{"compound": "Si(100)-(2×1) with the dangling bond of every dimer atom saturated by one H", "system": "adsorbed product of the step Si-H* + Cu(acac)2 → Si-Cu(acac)* + Hacac, adsorbate coverage of 0.85 per nm²", "method": "r²SCAN on r²SCAN+rVV10 geometries", "remark": "the product may have lower forms", "shift of the vacuum level by the adsorbate (relative to the adsorbate-free surface) [eV]": -0.43}
{"compound": "amorphous Al₂O₃ with a surface OH density of 7.2 nm⁻²", "system": "intact adsorbed ZrCp(NMe2)3, adsorbate coverage of 0.45 per nm²", "method": "r²SCAN on r²SCAN+rVV10 geometries", "remark": "one small patch, and a learned potential made the glass; the surface is metastable, as it has a lower form; at best metastable, as a reacted form is lower; a bond of the surface opens", "shift of the vacuum level by the adsorbate (relative to the adsorbate-free surface) [eV]": -0.64}
{"compound": "α-cristobalite SiO₂(101) slab terminated by 2.4 Me3SiO and 2.4 OH groups per nm² of surface", "system": "intact adsorbed benzotriazole, adsorbate coverage of 0.61 per nm²", "method": "r²SCAN on r²SCAN+rVV10 geometries", "remark": "one of several forms of this termination", "shift of the vacuum level by the adsorbate (relative to the adsorbate-free surface) [eV]": -0.16}